crystal & symmetry & case & theory & elastic strain energy [meV per atom] & stress along the uniaxial loading direction (positive for tension) [GPa] \\
\hline
CsCdBr3 & P63/mmc & +1% uniaxial strain along [11-20] & PET-OMAD-S (machine-learned potential) & 0.220 & 0.206 \\